orthorhombic Bi2S2ICl [Pmm2] was studied in r2SCAN+rVV10, where its volume equals 31.4 Å³/atom.